DFT results

Mo(110) (clean surface), reaction SiH3(NiPr2) → C6H16NSi* + H* (by C-H scission; SiH3(NiPr2) = (diisopropylamino)silane), 1.12 nm² periodic slab model by optB88-vdW//r²SCAN+rVV10 (remark: not checked against measurements) -> final-state energy with products adsorbed, relative to reactants at infinite separation -2.73 eV
beta-trisilicon tetranitride, Mg substituting for Si (Mg_Si), charge -1, spin 1/2, about Cs symmetry, nucleus: N with 3 Si at 1.74 to 1.77 Å, 2.85 Å from the atom with the most spin, mean of 2 alike by HSE06 -> atomic p spin population ρp (PAW sphere) 0.059 electrons
gas-phase reaction Y(OtBu)3 + NH3 → Y(NH2)(OtBu)2 + tBuOH by PBE0-D3(BJ) (remark: not checked against measurements) -> 298 K reaction enthalpy 80.0 kJ mol⁻¹, entropy of reaction at 298 K and 1 bar 24 J/(mol K)
Ce-alloyed polar Pca2₁ Hf₀.₅Zr₀.₅O₂ with Ce on 6.25% of cation sites, (111) film, +2% biaxial strain, one Hf₁₅Zr₁₅Ce₂O₆₄ SQS by r²SCAN+rVV10 -> crystal density 7.978 g/cm3, effective polar vibrational mode frequency 279 cm^-1
silylation channel of the gas-phase TiCl₄ + SiHCl₃ reaction leading to Ti(SiCl₃)Cl₃ + HCl by PW6B95-D3(BJ)//ωB97X-D3(BJ) (remark: not checked against measurements) -> ΔHr(T = 298 K) 149.8 kJ mol⁻¹
wet-etch step in which HF in water breaks the Si-N bond of the SiCN cluster model Si(CH₃)(NH₂)₂-NHSiH₃, associative pathway, 3 additional explicit waters, etchant concentration 1 mol/L by ωB97M-V/C-PCM//B3LYP-D4 (remark: this method missed its lab check) -> relative Gibbs energy of intermediate 3 (adduct, 25 °C, separated reactants = 0) -37.9 kJ mol⁻¹, Gibbs energy of the Si–F bond-forming transition state TS4 referenced to infinitely separated reactants at 25 °C -2.6 kJ mol⁻¹, ΔG for forming the fourth intermediate, an adduct, from the isolated reactants at 25 °C -37.2 kJ mol⁻¹, ΔG(INT5, adduct) at 25 °C relative to separated reactants 13.7 kJ mol⁻¹, Gibbs energy of the sixth transition state relative to the separated reactants (H transfer, 25 °C) 11.9 kJ/mol, Gibbs free energy of intermediate 6 (adduct) relative to the separated reactants at 25 °C -0.8 kJ mol⁻¹
amorphous WO₃ surface bearing 4.1 OH groups per square nanometer, a model of the native oxide on W metal, reaction O-H* + Ru(acac)3 → O-Ru(acac)2* + Hacac (Ru(acac)3 = tris(acetylacetonato)ruthenium), 1.46 nm² supercell, gas pressure 10 Pa by transition-state theory on r²SCAN+rVV10 (remark: this method missed its lab check on sticking probabilities; a higher saddle may lie on the way; an unconfirmed saddle; one patch of a glass that a learned potential made) -> log10(net TOF / s⁻¹) at 150 °C, without competing reactions 3.1, log10(net TOF / s⁻¹) at 250 °C, without competing reactions 2.6, log10(net TOF / s⁻¹) at 350 °C, without competing reactions 1.5, log10(net TOF / s⁻¹) at 450 °C, without competing reactions 0.8
N_O in amorphous In-Ga-Zn-O (In:Ga:Zn = 2:1:3), oxygen site, original nearest neighbors: Zn 1.89 Å, In 2.05 Å, In 2.12 Å by DD-PBE0 (remark: a learned potential made the glass; not checked against measurements, and a related check on crystals missed; one site in one model) -> charge-state transition level (+1/-1) under the CBM 0.53 eV, charge-state transition level (+1/-1) referenced to the VBM 2.28 eV
clean Si(001)-2×1, reaction GeH3CH3(g) → GeH2CH3* + H* (dissociative adsorption) at neighbouring atoms of two dimers in one row (bare Si and bare Si), 2.36 nm² cell by r²SCAN+rVV10 (remark: this method missed its lab check on barriers; other bonds change too; the product isn't quite the equation's) -> Ea,rev 1.82 eV
α-cristobalite SiO2(101) with 4.9 single silanols per nm², W atom (in C10H24N3W; bonded to 3 N, and to O of the surface) of the adsorbed product of the step O-H* + W(NtBu)2(NMe2)2 → O-W(NtBu)2(NMe2)* + HNMe2, coverage 0.61 per nm² by r²SCAN+rVV10 (remark: the product may have lower forms) -> shortest W–N bond length 1.75 Å, longest W-N bond distance 1.94 Å, d(W–O_surf) 1.91 Å, height along the surface normal, measured from the adsorbate-free slab's topmost heavy atom 1.5 Å
gallium zinc oxide (amorphous, 1 Ga per 1 Zn), O atom (neighbours Ga at 1.93 Å (which has 3 O), Zn at 1.96 Å (3 O), Zn at 2.01 Å (4 O), Zn at 2.18 Å (6 O); 2.59 Å from the defect) at an O vacancy holding one H (charge 0; as H on metal; the missing O was bonded to 2 Ga and 2 Zn; nearest metals Ga at 1.8 Å, Ga at 1.8 Å, Zn at 2.3 Å, Zn at 2.3 Å and Zn at 3.5 Å) by r2SCAN (remark: a learned potential made the glass; this form is never the stable one in HSE06) -> integrated s spin density within the atom's PAW sphere 0.008 electrons, p-electron spin moment of the atom within its PAW sphere 0.059 electrons
InGaZnO4 [P2/m], Tc on Ga's site, Ga and Zn ordered in rows, charge +2, spin 1, about Cs symmetry, nucleus: O with 1 Tc at 1.94 Å and 3 In at 2.25 to 2.31 Å, 1.94 Å from the atom with the most spin by r²SCAN on HSE06 geometries -> ¹⁷O quadrupole coupling constant -2.32 MHz, net spin within the atom's Voronoi cell 0.112 electrons
In₂O₃:Ti (Ia-3, 6.25% of In sites, [Ti] = 1.9×10²¹ cm⁻³), periodic array of neutral dopants, site beside 6 O, at the undoped r2SCAN lattice, a competing form, moved to the site beside 6 O, site symmetry -3 by r2SCAN (remark: not checked against measurements) -> energy relative to the preferred form with site symmetry 2 0.17 eV, average bond length around Ti 2.007 Å, magnitude of the Ti off-centring from the lattice site 0.00 Å
gas-phase reaction ScCl2(SMe) → ScCl2 + SMe by a collision-limit estimate on PBE0-D3(BJ) (remark: not checked against measurements) -> upper-bound log10 k(p→∞) at 200 °C, with k in s⁻¹ -20.4, upper-bound log10 k(p→∞) at 300 °C, with k in s⁻¹ -13.7, upper-bound log10 k(p→∞) at 400 °C, with k in s⁻¹ -8.9
amorphous 2:2:1 indium-gallium-zinc oxide, In atom (bonded to 6 O at 2.12 to 2.34 Å), sample 6, generated by quenching, no defect introduced by HSE06 on r²SCAN geometries (remark: such values missed their lab check, which had only other elements; a learned potential made the glass) -> ¹¹⁵In quadrupole coupling C_Q (eQV_zz/h) -144 MHz
CH₂ adsorbed on the hydroxylated anatase TiO₂ (001) surface (4.7 terminal OH nm⁻²), non-dissociative adsorption, θ = 0.78 nm⁻² by r²SCAN+rVV10 (remark: the real surface's reconstruction is left out; at best metastable, as a reacted form is lower in r2SCAN+rVV10) -> net atoms-in-molecules (Bader) charge on the adsorbate 0.24 e, change in vacuum level on adsorption -0.27 eV, size of the Hirshfeld-partitioned spin moment on the adsorbed species 0.00 Bohr magnetons
process e⁻ + W(CO)₂(NO) → W(CO)₂ + NO⁻ (dissociative attachment, gas phase) by r²SCAN-D4//ωB97X-D3(BJ) (remark: not checked against measurements) -> thermochemical threshold at 0 K 3.36 eV
ZB Al₀.₇₅Sc₀.₂₅N containing 12.5% lutetium (cation basis), fully relaxed, single Al₃₀Sc₁₂Lu₆N₄₈ SQS by r²SCAN+rVV10 -> CN_eff(Al) 4.0, average bond length of Al 1.917 Å, CN_eff(Sc) 4.0, average bond length of Sc 2.077 Å, CN_eff(Lu) 4.0, average bond length of Lu 2.154 Å
(011̄2) surface of InF₃, reaction InH* + F* + SiH4(g) → InH2* + SiH3F(g) at a top In atom (originally bonded to 6 F), in-plane supercell area: 1.17 nm2 by ωB97M-V//r²SCAN+rVV10 (remark: not checked against measurements; a state may be metastable) -> ligand-uptake reaction energy -0.29 eV
fcc Cu(001) / Ru-terminated CsCl-type RuAl(001) junction, bottom-to-top order, 13:10 surface-cell match, maximum strain 1.7%, 15° twist between close-packed rows of successive crystals by r2SCAN (remark: an idealized interface; a layer is distorted or partly rebuilt; a lower structure may exist) -> Cu–RuAl interlayer spacing (Cu bottom, RuAl top) 1.94 Å, shortest interfacial Cu–Al bond length, lower Cu to upper RuAl 2.47 Å, shortest interfacial Cu–Ru bond length, lower Cu to upper RuAl 2.44 Å
freestanding (010)-oriented monoclinic Hf₀.₅Zr₀.₅O₂ (P21/c) thin film with a thickness of 6 cation layers, alternating Hf/Zr layers, coverage of 1 HF per 27 Å² surface cell on each side by r²SCAN+rVV10 (remark: not checked against measurements) -> surface stress fxx (x along the 5.11 Å cell edge, tensile > 0) 0.82 N/m, surface stress ⊥ 5.11 Å cell edge (+ tensile, − compressive) 1.69 N/m, magnitude of the surface shear stress along the 5.11 Å cell edge 1.53 N/m
4H-SiC [P63mc], N on C's site next to interstitial H, on the quasi-cubic site of C, net spin 0 μB at charge +2 and 1 μB at charge +1 by r2SCAN (remark: a lower electronic state was found; it has rearranged away from the named sites; one charge is never the lowest (negative U); the pair isn't bound at some charges; one vibration describes it poorly; the carrier changes its orbital on the way; such barriers missed their lab check, and real ones can be far lower) -> hole capture barrier Eb (classical, CCD, initial charge state q = +1) 0.29 eV
decomposition of adsorbed SiF₄ to adsorbed SiF₃ and adsorbed F on silicon-terminated tetragonal MoSi₂(112) with 7.3 extra silicon atoms preadsorbed per square nanometer, periodic surface cell of 1.24 square nanometres by harmonic transition-state theory on RPBE//rev-vdW-DF2 (remark: the search may have missed a lower arrangement of the layer; the reactant is unbound in this method, so this means little) -> log10 k_fwd (s⁻¹) at 200 °C 1.6, log10 k_fwd (s⁻¹) at 300 °C 3.3, log10 k_fwd (s⁻¹) at 400 °C 4.5
scandium monosilicide [Cmcm], Cl in an interstitial position (Clᵢ) by r2SCAN (remark: not checked against measurements) -> formation energy relative to the most stable Cl site in the extreme Sc-rich limit, where a native defect has zero formation energy 3.61 eV, formation energy relative to the most stable Cl site in the extreme Si-rich limit, where a native defect has zero formation energy 0.89 eV, formation energy above that of the most favorable Cl site, for chemical potentials at the middle of their allowed range 1.81 eV
the aqueous cleavage of the Si-N bond of Si(NH2)2F-NHSiH3 (a cluster model of silicon nitride) by acid hydrolysis with H3O⁺, no further explicit waters, etchant at 1 mol/L, associative path by B3LYP-D4/C-PCM (remark: this method missed its lab check; probably overstates the barrier, as another protonated group would leave first; a lower path may exist; with so few waters the separated reactants lie too high, so the etchant seems too reactive; ωB97M-V's Si-N barriers are far below those from measured etch rates) -> free energy difference at 25 °C between the two points that fix the ωB97M-V barrier (upper minus lower) 127.9 kJ mol⁻¹
the reaction SiHCl3* → SiCl3* + H* on Co(0001) by RPBE//rev-vdW-DF2 (remark: the path may rise further; it probably has a faster way to split; only an estimate, as no saddle converged; further bonds break past the saddle; the reactant is unbound in this method, so this means little) -> activation energy from the adsorbed reactant 0.94 eV
a-Al₂O₃/a-SiO₂ interface with a nearby oxygen vacancy, 3.7 Å deep in the a-Al₂O₃ layer measured from interface 1, bonded to 3 Al by HSE06 (remark: one site in one model; a metastable level; this method missed its lab check; includes rebonding) -> Franck–Condon (vertical) transition level from charge +1 to 0, above Ev of a-Al₂O₃ 5.47 eV, Franck-Condon shift in the final state of the +1 → 0 charge transition 2.90 eV, Franck–Condon (vertical) transition level from charge 0 to +1, above Ev of a-Al₂O₃ 0.68 eV, Franck-Condon shift in the final state of the 0 → +1 charge transition 1.89 eV, mass-weighted atomic displacement on charge capture or emission, ΔQ (+1/0) 16.4 amu^½ Å
a free-standing (100) film of 6 cation layers cut from antipolar orthorhombic (Pbca) HfO2, indexed on a 10.0 × 5.2 × 5.0 Å cell, with 2 × (O replaced by NH) on each face per 26 Å² cell by HSE06 on r²SCAN+rVV10 geometries (remark: not checked against measurements) -> surface energy σ (mean of both faces, relative to the crystal and free NH3 and H2O at 0 K) 2.9 J/m^2, E_form referenced to monoclinic P21/c bulk and free molecular NH₃ and H₂O at 0 K 859.6 meV per cation, polymorph energy of the bulk from which the slab was cut, measured from the monoclinic (P21/c) bulk 57.8 meV per cation, energy per O-to-NH exchange on the clean film by reaction with NH₃ and loss of H₂O (products minus reactants) 0.804 eV
amorphous 2:1:1 indium-gallium-zinc oxide, Zn atom (bonded to 4 O; 3.64 Å from the defect) at an O vacancy holding one H (charge +1; as H on metal; the missing O was bonded to 4 In; nearest metals In at 2.0 Å, In at 2.3 Å, In at 2.5 Å, In at 2.7 Å and In at 3.6 Å) by LAK on r²SCAN geometries (remark: such values missed their lab check; a learned potential made the glass) -> QCC C_Q for Zn-67 -15.5 MHz
ordered Ga₀.₁₂₅Al₀.₈₇₅N [Cm], Fe in an interstitial position (Feᵢ), alloy with an ordered atomic arrangement by DD-RSH-CAM (remark: a lower state may be missing; less sure for a partly filled d or f shell; a charge may not be stable; this method missed its lab check) -> charge-state transition level (0/-2) referenced to the VBM 5.83 eV, charge-state transition level (0/-2) under the CBM 0.16 eV
gaseous Mo(NMe2), name: (dimethylamido)molybdenum by binary-encounter-Bethe (BEB) theory on Hartree-Fock orbitals with an ωB97M-V threshold (remark: not checked against measurements; Hartree-Fock's electronic state may differ from DFT's) -> peak value of the total electron ionisation cross-section Q_ion 14.3 Å², electron energy at which the ionization cross section peaks 68 eV
gas-phase dissociation Ti(OtBu)⁺ (rearranged) → Ti⁺ + OtBu by ωB97M-V//ωB97X-D3(BJ) (remark: not checked against measurements; unsure, as CCSD(T) disagrees) -> fragmentation energy at 0 K 4.52 eV